| compound | case | theory | θ_F-Ge-H [degrees] |
|---|---|---|---|
| gaseous GeHF2Cl | name: chlorodifluorogermane | ωB97X-D3(BJ) | 111 |